Calculated properties

| crystal | system | functional | remark | result |
|---|---|---|---|---|
| clean W(110) surface | reaction HfCl4 → HfCl3* + Cl* at a full inhibitor layer of 1,2,4-triazole (bound by triazole → C2H3N3*; 2.7 per nm²), less one molecule per cell,, 1.48 nm² cell, gas at 10 Pa | transition-state theory on rev-vdW-DF2//r2SCAN+rVV10 | not checked against measurements; an unconfirmed saddle; with estimated vibrations | Arrhenius activation energy of the reaction from the adsorbed state at 250 °C 0.19 eV; log10 of the forward rate constant from the adsorbed state (s⁻¹) at 250 °C 11.2; log10(k_rev/s⁻¹) at 250 °C 12.5; log10 of the site-normalized forward reaction rate in s⁻¹ at 250 °C, treating the reaction as irreversible 4.1 |
| a-Si3N4 with 4.3 NH2/nm² and 4.3 NH/nm² | reaction N-H* + Hf(NMe2)4 → N-Hf(NMe2)3* + HNMe2 (Hf(NMe2)4 = tetrakis(dimethylamido)hafnium) at a full inhibitor layer of acetylacetone (enol) (bound by Hacac + NH2* → C5H7O2* + NH3; 3.4 per nm²), less one molecule per cell,, 1.16 nm² cell, gas at 10 Pa | transition-state theory on HSE06-D3(BJ)//r2SCAN+rVV10 | not checked against measurements; its edge-sharing tetrahedra may be unusually reactive; one patch of a glass that a learned potential made; the slab has a lower form; with estimated vibrations | Arrhenius activation energy of the reaction from the adsorbed state at 250 °C 2.27 eV; log10 of the forward rate constant from the adsorbed state (s⁻¹) at 250 °C -8.8; log10(k_rev/s⁻¹) at 250 °C 9.4; lg of the reactive collision probability at the surface at 250 °C -24.0 |
| amorphous HfO2 surface bearing 6.7 OH groups per nm² | reaction [C5H7O2]* + Ru(tmm)(CO)3 → [C5H7O2]Ru(tmm)(CO)2* + CO (Ru(tmm)(CO)3 = tricarbonyl(trimethylenemethane)ruthenium) at a full inhibitor layer of acetylacetone (enol) (bound by Hacac + OH* → C5H7O2* + H2O; 3.3 per nm²), 1.19 nm² cell, gas at 10 Pa | transition-state theory on rev-vdW-DF2//r2SCAN+rVV10 | not checked against measurements; one patch of a glass that a learned potential made; with estimated vibrations | Arrhenius activation energy of the reaction from the adsorbed state at 250 °C 2.31 eV; log10 of the forward rate constant from the adsorbed state (s⁻¹) at 250 °C -9.1; log10(k_rev/s⁻¹) at 250 °C 8.8; lg of the reactive collision probability at the surface at 250 °C -23.2 |
| amorphous Al2O3 with 7.2 OH per nm² | reaction O-H* + MoCp2H2 → O-MoH2(C5H5)* + CpH (MoCp2H2 = bis(cyclopentadienyl)dihydridomolybdenum) at a full inhibitor layer of bis(dimethylamino)dimethylsilane (bound by SiMe2(NMe2)2 + H* → SiC4H12N* + C2H7N; 1.8 per nm²), 1.11 nm² cell, gas at 10 Pa | transition-state theory on optB88-vdW//r2SCAN+rVV10 | not checked against measurements; one patch of a glass that a learned potential made; the slab has a lower form; with estimated vibrations | Arrhenius activation energy of the reaction from the adsorbed state at 250 °C 2.34 eV; log10 of the forward rate constant from the adsorbed state (s⁻¹) at 250 °C -10.3; log10(k_rev/s⁻¹) at 250 °C 5.1; lg of the reactive collision probability at the surface at 250 °C -20.9 |
| bare Co(0001) | reaction Hf(NMe2)4 → C8H23HfN4* + H* (by C-H scission; Hf(NMe2)4 = tetrakis(dimethylamido)hafnium) at a full inhibitor layer of ethanol (bound by EtOH → C2H5O* + ½ H2; 5.4 per nm²), less one molecule per cell,, 1.47 nm² cell, gas at 10 Pa | transition-state theory on optB88-vdW//r2SCAN+rVV10 | not checked against measurements; the reference layer relaxed to a lower form; with estimated vibrations | Arrhenius activation energy of the reaction from the adsorbed state at 250 °C 1.33 eV; log10 of the forward rate constant from the adsorbed state (s⁻¹) at 250 °C -2.9; log10(k_rev/s⁻¹) at 250 °C 7.9; lg of the reactive collision probability at the surface at 250 °C -15.1 |
| amorphous SiO2 surface bearing 4.1 OH groups per nm² | reaction [C4H9O3P]H* + Hf(MeCp)2Me(OMe) → [C4H9O3P]Hf(MeCp)2(OMe)* + CH4 (Hf(MeCp)2Me(OMe) = methoxo(methyl)bis(methylcyclopentadienyl)hafnium) at a full inhibitor layer of butylphosphonic acid (bound by BuPO3H2 + OH* → PC4H10O3* + H2O; 3.4 per nm²), less one molecule per cell,, 1.45 nm² cell, gas at 10 Pa | transition-state theory on rev-vdW-DF2//r2SCAN+rVV10 | not checked against measurements; from a constrained structure, not a true saddle; one patch of a glass that a learned potential made; the slab has a lower form; the true top may be higher; with estimated vibrations | Arrhenius activation energy of the reaction from the adsorbed state at 250 °C 0.72 eV; log10 of the forward rate constant from the adsorbed state (s⁻¹) at 250 °C 4.3; log10(k_rev/s⁻¹) at 250 °C -6.3; lg of the reactive collision probability at the surface at 250 °C -7.5 |
| clean Pt(111) surface | reaction [C5H6O2]H* + Hf(NMe2)4 → [C5H6O2]Hf(NMe2)3* + HNMe2 (Hf(NMe2)4 = tetrakis(dimethylamido)hafnium) at a full inhibitor layer of acetylacetone (enol) (bound by Hacac → C5H7O2* + ½ H2; 2.4 per nm²), 1.67 nm² cell, gas at 10 Pa | transition-state theory on optB88-vdW//r2SCAN+rVV10 | not checked against measurements; with estimated vibrations | Arrhenius activation energy of the reaction from the adsorbed state at 250 °C 0.14 eV; log10 of the forward rate constant from the adsorbed state (s⁻¹) at 250 °C 11.7; log10(k_rev/s⁻¹) at 250 °C -1.6; Arrhenius activation energy for product desorption into the gas phase at 250 °C 0.78 eV; log10[k_des(product) (s⁻¹)] at 250 °C 10.0; lg of the reactive collision probability at the surface at 250 °C -1.2 |
| bare Ru(0001) | reaction Ru(EtCp)2 → C14H17Ru* + H* (by C-H scission; Ru(EtCp)2 = bis(ethylcyclopentadienyl)ruthenium) at a full inhibitor layer of pivalic acid (bound by tBuCOOH → C5H9O2* + ½ H2; 3.8 per nm²), 1.57 nm² cell, gas at 10 Pa | transition-state theory on optB88-vdW//r2SCAN+rVV10 | not checked against measurements; an unconfirmed saddle; the inhibitors move aside, over an unknown barrier; with estimated vibrations | Arrhenius activation energy of the reaction from the adsorbed state at 250 °C 1.03 eV; log10 of the forward rate constant from the adsorbed state (s⁻¹) at 250 °C 2.9; log10(k_rev/s⁻¹) at 250 °C 9.5; lg of the reactive collision probability at the surface at 250 °C -8.2 |
| clean TiN(100) surface | reaction RuO4 → RuO3* + O* at a full inhibitor layer of 1,2,4-triazole (bound by triazole → C2H2N3* + ½ H2; 5.6 per nm²), less one molecule per cell,, 1.78 nm² cell, gas at 10 Pa | transition-state theory on r2SCAN+rVV10 | not checked against measurements; from a constrained structure, not a true saddle; with estimated vibrations | Arrhenius activation energy of the reaction from the adsorbed state at 250 °C 0.59 eV; base-10 logarithm of the Arrhenius A factor for reaction from the adsorbed precursor state in s⁻¹ at 250 °C 13.2; log10 of the forward rate constant from the adsorbed state (s⁻¹) at 250 °C 7.5; log10(k_rev/s⁻¹) at 250 °C 11.5; log10 of the site-normalized forward reaction rate in s⁻¹ at 250 °C, treating the reaction as irreversible 4.3 |
| bare C54-TiSi2(001) slab | reaction [C2H5O]* + MoO2Cl2 → Cl* + [C2H5O]MoO2Cl at a full inhibitor layer of ethanol (bound by EtOH → C2H5O* + H*; 5.1 per nm²), 1.57 nm² cell, gas at 10 Pa | transition-state theory on rev-vdW-DF2//r2SCAN+rVV10 | not checked against measurements; from a constrained structure, not a true saddle; the slab has a lower form; the top may be a constrained point on the way into the layer; with estimated vibrations | Arrhenius activation energy of the reaction from the adsorbed state at 400 °C 0.63 eV; log10 of the forward rate constant from the adsorbed state (s⁻¹) at 400 °C 7.0; lg of the reactive collision probability at the surface at 400 °C -6.5 |
| clean Mo(110) surface | reaction MoCp2H2 → MoH(C5H5)2* + H* (MoCp2H2 = bis(cyclopentadienyl)dihydridomolybdenum) at a full inhibitor layer of acetic acid (bound by AcOH → C2H3O* + O* + ½ H2; 3.9 per nm²), less one molecule per cell,, 1.54 nm² cell, gas at 10 Pa | transition-state theory on rev-vdW-DF2//r2SCAN+rVV10 | not checked against measurements; a higher saddle may lie on the way; an unconfirmed saddle; the inhibitors move aside, over an unknown barrier; with estimated vibrations | Arrhenius activation energy of the reaction from the adsorbed state at 250 °C 0.66 eV; log10 of the forward rate constant from the adsorbed state (s⁻¹) at 250 °C 6.8; log10(k_rev/s⁻¹) at 250 °C 7.1; lg of the reactive collision probability at the surface at 250 °C -0.7 |
| bare Cu(111) | reaction Hf(NMe2)4 → C8H23HfN4* + H* (by C-H scission; Hf(NMe2)4 = tetrakis(dimethylamido)hafnium) at a full inhibitor layer of pyrrole (bound by pyrrole → C4H4N* + ½ H2; 4.0 per nm²), 1.48 nm² cell, gas at 10 Pa | transition-state theory on r2SCAN+rVV10 | not checked against measurements; the inhibitors move aside, over an unknown barrier; with estimated vibrations | Arrhenius activation energy of the reaction from the adsorbed state at 250 °C 0.92 eV; base-10 logarithm of the Arrhenius A factor for reaction from the adsorbed precursor state in s⁻¹ at 250 °C 9.9; log10 of the forward rate constant from the adsorbed state (s⁻¹) at 250 °C 1.1; log10(k_rev/s⁻¹) at 250 °C 8.3; lg of the reactive collision probability at the surface at 250 °C -11.2 |